Computed values

DFT-HSE06 predicts that LaGaN2 in P3121 (-3.6% uniaxial strain along [0001], other dimensions held) has a mean nearest-neighbour distance of 2.028 Å, a distance from lanthanum to the closest atom in its first coordination shell of 2.455 Å and a distance from La to its farthest first-shell neighbor of 2.486 Å.

DFT-PBEsol gives NiPt6Rh4Ru in No. 2 (using the Rh4Co6NiRu cell parameters) a mean nearest-neighbour distance of 2.494 Å and an average distance from the Pt site to its 12 nearest neighbors of 2.582 Å.

DFT-r2SCAN gives CdZn4SeTe4 in Cm (+1.2% shear strain between [0001] and [1-100]) a mean nearest-neighbour distance of 2.610 Å, a distance from zinc to the closest atom in its first coordination shell of 2.458 Å and a distance from Zn to its farthest first-shell neighbor of 2.653 Å.

DFT-r2SCAN gives TaTiSi2 in R-3m (on the lattice of TaMoSi2) a mean nearest-neighbour distance of 2.521 Å and an average distance from the Ti site to its 6 nearest neighbors of 2.512 Å.

DFT-r2SCAN gives a two-dimensional structure of GaGeSbTe4 a mean nearest-neighbour distance of 2.896 Å, a thickness between the outermost atoms of 10.44 Å, a cell parameter a of 4.175 Å and an average distance from the Sb site to its 6 nearest neighbors of 3.067 Å.

DFT-PBEsol predicts that Ag3CoCu2 in No. 12 (120° spiral magnetic order) has a mean nearest-neighbour distance of 2.568 Å.

DFT-r2SCAN gives GeIO6Sc in No. 149 (using the ScPbIO6 cell parameters) (remark: doubtful: two programs disagree under PBEsol) a mean nearest-neighbour distance of 1.997 Å.

DFT-r2SCAN predicts that IrCo4Ni2 in R3m (-3% biaxial strain in the (0001) plane, other dimensions held) has a mean nearest-neighbour distance of 2.435 Å, a distance from cobalt to the closest atom in its first coordination shell of 2.418 Å and a distance from Co to its farthest first-shell neighbor of 2.609 Å.